First-principles data

* a rearranged form of bare β-Ga2O3(010), after replacing 5.1 O per nm² by 2 Cl each, 1.37 nm² cell: RPBE//r2SCAN+rVV10 (remark: a rebuilt layer, which a real surface needn't reach) change in vacuum level on surface modification, aligned to the potential in the slab interior 0.26 eV